Computed values

the aqueous cleavage of the Si-C bond of SiF3-C6H5 (a cluster model of a low-k film, as made or after a plasma) by water, 3 further explicit waters, in pure water, associative path | ωB97M-V/SMD//B3LYP-D4 (remark: this method missed its lab check) | relative electronic energy of the pre-reactive complex (separated reactants set to zero) -27.1 kJ/mol | electronic energy of the Si–O bond-forming first transition state with respect to the separated reactants -26.9 kJ/mol | electronic energy of the intermediate adduct with respect to the isolated reactants -38.8 kJ/mol | electronic energy of the second transition state (Si–C bond breaking with 3 hydrogen transfers) with respect to the isolated reactants 84.5 kJ/mol | ΔE<sub>elec</sub> of the product complex vs. separated reactants -120.2 kJ/mol
Ge–Ge oxidation in Ge(OH)<sub>3</sub>–GeH<sub>3</sub> (Ge cluster model) by ClO⁻(aq), microsolvated by 3 additional waters, 1 mol/L etchant, concerted oxidation | ωB97M-V/SMD//B3LYP-D4 (remark: this method missed its lab check) | relative electronic energy of the pre-reactive complex (separated reactants set to zero) -52.0 kJ/mol | electronic energy of the transition state relative to the separated reactants (2 Ge-O bonds form, Ge-Ge breaks and O-Cl breaks) 4.6 kJ/mol | ΔE<sub>elec</sub> of the product complex vs. separated reactants -421.2 kJ/mol
HF-induced splitting of SiH(GeH<sub>3</sub>)<sub>2</sub>-OH (SiGe model cluster) at its Si–O bond under aqueous conditions, microsolvated by 3 extra waters, 1 mol/L etchant, associative route | ωB97M-V/SMD//B3LYP-D4 (remark: this method missed its lab check) | relative electronic energy of the pre-reactive complex (separated reactants set to zero) -37.6 kJ/mol | relative electronic energy of TS1 (Si–F formation and 2 H transfers, separated reactants taken as zero) 2.7 kJ/mol | electronic energy of the intermediate adduct with respect to the isolated reactants -7.1 kJ/mol | electronic energy of the second transition state (Si–O bond breaking with 2 hydrogen transfers) with respect to the isolated reactants -1.1 kJ/mol | ΔE<sub>elec</sub> of the product complex vs. separated reactants -49.3 kJ/mol
aqueous cleavage of the Si-Si bond of Si(OH)3-SiH2BH3⁻ (a cluster model of boron-doped silicon) by water, microsolvated by 3 additional waters, in pure water, associative channel | ωB97M-V/SMD//B3LYP-D4 (remark: this method missed its lab check) | relative electronic energy of the pre-reactive complex (separated reactants set to zero) -47.4 kJ/mol | relative electronic energy of TS1 (Si–O formation and 2 H transfers, separated reactants taken as zero) 54.8 kJ/mol | electronic energy of the intermediate adduct with respect to the isolated reactants 47.5 kJ/mol | TS2 electronic energy relative to separated reactants (Si-Si bond breaking, H transfer) 101.7 kJ/mol | ΔE<sub>elec</sub> of the product complex vs. separated reactants -147.4 kJ/mol
the aqueous oxidation of the Si-H bond of Si(OSiH3)2(SiH3)-H (a cluster model of silicon's native oxide) by ClO⁻, 3 further explicit waters, etchant at 1 mol/L, multistep oxidation | ωB97M-V/SMD//B3LYP-D4 (remark: this method missed its lab check) | relative electronic energy of the pre-reactive complex (separated reactants set to zero) -40.2 kJ/mol | electronic energy of the intermediate adduct with respect to the isolated reactants -59.1 kJ/mol | electronic energy of the second transition state relative to the separated reactants (H-O forms, Si-H breaks and O-Cl breaks) -10.5 kJ/mol | ΔE<sub>elec</sub> of the product complex vs. separated reactants -496.2 kJ/mol
cleavage of the Si–Si bond in the Si cluster model SiH<sub>2</sub>(SiH<sub>3</sub>)-SiH<sub>3</sub> by HF in water, direct mechanism with no adduct intermediate, 4 additional explicit waters, etchant concentration 1 mol/L | ωB97M-V/SMD//B3LYP-D4 (remark: this method missed its lab check) | relative electronic energy of the pre-reactive complex (separated reactants set to zero) -21.5 kJ/mol | electronic energy of the transition state relative to the separated reactants (Si-F forms, Si-Si breaks and 3 H transfers) 61.3 kJ/mol | ΔE<sub>elec</sub> of the product complex vs. separated reactants -100.1 kJ/mol
Ge-Si bond-breaking step in wet etching of SiGe (modeled by the Ge(SiH<sub>3</sub>)(OH)<sub>2</sub>-SiH<sub>3</sub> cluster) by liquid water, 1 extra explicit H2O, pure water, direct path, no adduct | ωB97M-V/SMD//B3LYP-D4 (remark: this method missed its lab check) | relative electronic energy of the pre-reactive complex (separated reactants set to zero) -33.2 kJ/mol | TS ΔE<sub>el</sub> vs. isolated reactants (Ge-O forming, Ge-Si breaking, H transfer) 129.6 kJ/mol | ΔE<sub>elec</sub> of the product complex vs. separated reactants -44.9 kJ/mol